First-principles data

| Formula | Symmetry | Case | Method | Remark | Result |
|---|---|---|---|---|---|
| SiO₂ with an amorphous structure | - | reaction Si-O + HBr → Si-Br + H-O of one molecule with one Si-O bond, at one 1.64 Å bond picked for a low transition state, with the attacked Si bonded to 4 O, and the leaving O to 2 Si at an angle of 128° to the bond | r²SCAN+rVV10 | a learned potential made the glass; rough, as the saddle's unstable mode wasn't resolved | zero-point energy correction to the transition-state energy relative to the free gas and the empty glass 0.09 eV |
| Mo(110), with half a layer of O in threefold hollows (2×1) | - | surface Mo atom (bonded to O and 10 Mo, and to C of the adsorbate; 1.0 Å below the adsorbate-free surface's top heavy atom) beside reacted AlEt3 (split into C4H10Al (on O) and C2H5 (on Mo)), coverage 0.89 per nm² | RPBE ΔSCF on r²SCAN+rVV10 geometries | its lab check passed, but had no case like this; other products may be lower | Mo 3d5/2 XPS peak position on a Fermi-referenced binding-energy scale calibrated with one measured line 228.13 eV; molybdenum 3d5/2 core-electron binding energy shift (ΔCEBE) from the same level in the substrate 0.23 eV |
| the gas-phase reaction NiCp2 + NH3 → NiCp(NH2) + CpH | - | - | transition-state theory on ωB97M(2)//PBE0-D3(BJ) | not checked against measurements; the barrier from the reactants' complex may be much higher | log10 of the rate per molecule in s⁻¹ at a co-reactant partial pressure of 100 Pa and 200 °C -15.3; log10 of the rate per molecule in s⁻¹ at a co-reactant partial pressure of 100 Pa and 300 °C -12.0; log10 of the rate per molecule in s⁻¹ at a co-reactant partial pressure of 100 Pa and 400 °C -9.7 |
| 180° domain boundary on (11-20) in wurtzite Al₀.₂₅₀Ga₀.₇₅₀N | - | the armchair inversion boundary, one random arrangement of 240 sites | LDA on r²SCAN+rVV10 geometries | not checked against measurements | γDW 375 mJ/m²; average activation energy per unit wall area for moving a flat domain wall by one step 334 mJ/m² |
| InGaZnO₄ (amorphous, quench rate = 270 K/ps) | - | H atom (of a hydroxyl; nearest O at 0.975 and 2.08 Å; its O has Zn at 2.00 Å (which has 5 O), Ga at 2.05 Å (6 O), In at 2.25 Å (6 O)) at interstitial H (charge -1; as a hydroxyl; nearest metals Zn at 2.5 Å, Ga at 2.8 Å, In at 2.9 Å, Zn at 3.0 Å and Ga at 3.1 Å) | HSE06 on r²SCAN geometries | such values missed their lab check, which had only other elements; a learned potential made the glass; metals trap two of the electrons, and in HSE06 such forms are almost never as stable as charge +1; includes a lasting rearrangement of the glass | ²H NMR quadrupolar coupling parameter C_Q 0.268 MHz; η (EFG) 0.01 |
| gas-phase dissociative electron attachment e⁻ + AlMe2(CH2Ph) → AlMe(CH2Ph)⁻ + CH3 | - | - | r²SCAN-D4//ωB97X-D3(BJ) | not checked against measurements | thermochemical threshold at 0 K 2.17 eV |
| Al₃N₄Y | #8 | arsenic replacing aluminum, an ordered alloy, on the 2a site with 4 N neighbours at a mean 1.96 Å | r²SCAN with HSE06 band edges | the host's gap may be too narrow | (+2/0) level relative to the valence band maximum 1.88 eV; (+2/0) level's depth below the conduction band minimum 1.83 eV; (0/-2) level relative to the valence band maximum 2.91 eV; (0/-2) level's depth below the conduction band minimum 0.80 eV |
| α-AlF₃(01-12) with one extra AlF₃ formula unit | - | reaction Al* + 3 F* + 2 HCOOH(g) → AlF(HCOO)2(g) + 2 HF(g) at the added Al atom (originally bonded to 5 F), 1.92 nm² cell | RPBE//r²SCAN+rVV10 | r2SCAN+rVV10 missed its lab check on which materials etch | energy of the overall reaction per atom removed 1.92 eV |
| BaO₃Ti | #99 | tetragonal perovskite structure, in shear on (001) along [010], other stresses relaxed | r2SCAN | in r2SCAN the structure is unstable, or nearly so, even before it's strained; on a k-mesh that may miss the band edges | calculated band-gap energy under 0% shear deformation 2.22 eV; calculated band-gap energy under 1.4% shear deformation 2.68 eV; calculated band-gap energy under 1.92% shear deformation 2.68 eV; calculated band-gap energy under 2.4% shear deformation 2.68 eV; calculated band-gap energy under 3.5% shear deformation 2.68 eV; calculated band-gap energy under 7% shear deformation 2.67 eV |
| gaseous NiMe2 | - | name: dimethylnickel | ωB97X-D3(BJ) | a ground state's spin is unsure | ZPVE 1.890 eV |
| amorphous In-Ga-Zn oxide (In:Ga:Zn = 4:2:3) | - | O atom (bonded to 3 In; 3.96 Å from the defect) at interstitial H (charge -1; as H on metal; nearest metals In at 1.8 Å, In at 2.2 Å, Zn at 2.4 Å, In at 2.5 Å and In at 3.1 Å) | HSE06 on r²SCAN geometries | such values missed their lab check; a learned potential made the glass; usually not the lowest form at this charge | ¹⁷O NMR quadrupolar coupling parameter C_Q 5.45 MHz |
| the gas-phase reaction Mo(NtBu)2(OEt)2 → Mo(NtBu)2(OEt) + OEt | - | - | PBE0-D3(BJ) | - | Mo-O internuclear distance to the outgoing ligand in the undissociated reactant 1.889 Å; summed Wiberg-Mayer bond order to the departing ligand 0.80; relaxed force constant (1/compliance constant) of the scissile bond 357 N/m; net Bader charge on the leaving group in the reactant -0.56 e; electronic dissociation energy to unrelaxed fragments 409 kJ/mol |